formula & case & method & remark & core-level C 1s binding energy (from the vacuum level of the adsorbate-free surface, calibrated to one measured line) [eV] \\
\hline
(101)-oriented α-cristobalite SiO$_2$ with a single-silanol surface concentration of 4.9 × 10¹⁴ cm⁻² & C atom (in C10H23MoN3; bonded to 2 H and N) of the adsorbed product of the step O-Mo(NtBu)2(NMe2)* + O → O-Mo(NtBu)2(NMeCH2)* + OH (earlier: Mo(NtBu)2(NMe2)2 binds at O-H and loses NMe2 as HNMe2), areal coverage of 0.61 per square nanometer & r²SCAN ΔSCF on r²SCAN+rVV10 geometries & its lab check passed, but had no case like this; the product may have lower forms; less sure, as electrons probably drifted into a level that the hole pulls down & 290.64 \\